HSE12 run on Zn3Hg5Se4Te4 (Cm) finished: computed E_gap = 0.43 eV
PET-OMat-S (machine-learned potential) run on tetragonal CoHfIn5 (P4/mmm, #123) finished: elastic stiffness coefficient c44 = 30.02 GPa, Hill-averaged Poisson ratio = 0.332, aggregate compressional wave velocity V_P = 3.578 km/s, polycrystalline transverse sound velocity = 1.797 km/s, Θ_D (elastic) = 216.3 K
HSE06 run on tetragonal F2Hg (P42/mnm, #136) finished: computed E_gap = 2.08 eV
HSE06 run on trigonal Ca2Te3Y (P-3m1, #164) (remark: without LO-TO splitting) finished: highest Γ-point phonon frequency = 212 cm-1
PET-OMAD-S (machine-learned potential) run on Pd4Ag (R-3m), +2% uniaxial strain along [11-20] finished: average volume per atom = 15.0 Å3/atom
HSE06 run on trigonal F6IrNa2 (P-31m, #162), (0001)-plane biaxial strain: +1% finished: length of lattice vector a = 5.534 Å, cell parameter along the c axis = 4.644 Å, ρ = 4.748 g/cm3, mean nearest-neighbor separation = 2.026 Å, d_min(F–first shell) = 1.940 Å, distance from fluorine to the furthest atom in its first coordination sphere = 1.940 Å
HSE06+D3 run on monoclinic As3SbSe6 (P21/m, #11), uniaxial strain ∥ [100]: +1.6% finished: average volume per atom = 25.5 Å3/atom
r2SCAN+D3(BJ) run on orthorhombic CdGe2MgO4 (Pmm2, #25) finished: average volume per atom = 14.3 Å3/atom
PET-OMat-S+D3(BJ) (machine-learned potential) run on cubic CO2 (Pa-3, #205), uniaxial strain ∥ [110]: +1.5% finished: strain energy per atom = 0.057 meV atom⁻¹, uniaxial tensile stress (negative in compression) = 0.093 GPa
LDA run on cubic NbPd7 (Fm-3m, #225), under 3 GPa pressure finished: average volume per atom = 14.2 Å3/atom
HSE12s run on orthorhombic AlCu2Fe4Hf4In3Rh2 (Fmm2, #42), +1% (001) biaxial strain, out-of-plane dimension fixed (remark: doubtful) finished: largest local spin magnetic moment μ_spin = 2.930 μB
r2SCAN run on Zr2Ti2MoC4 (Cm), -4.5% biaxial strain in the (001) plane, other dimensions held finished: mean nearest-neighbor separation = 2.089 Å, d_min(C–first shell) = 2.044 Å, distance from carbon to the furthest atom in its first coordination sphere = 2.304 Å
r2SCAN run on CdCoAl4O8 (F-43m), on the lattice of CoCuAl4O8 finished: net spin moment = 0.21 μB/atom
PBEsol run on Sc2FeAl4Sn2 (I4/mmm) finished: length of lattice vector a = 4.159 Å, cell parameter along the c axis = 19.28 Å, ρ = 4.891 g/cm3, mean nearest-neighbor separation = 2.652 Å
MEAM (force field) run on cubic Fe7Mn (Im-3m, #229) (remark: without LO-TO splitting) finished: highest Γ-point phonon frequency = 281 cm-1
PBEsol run on tetragonal Au3Hg2In3Se8 (P-4, #81) finished: average volume per atom = 27.5 Å3/atom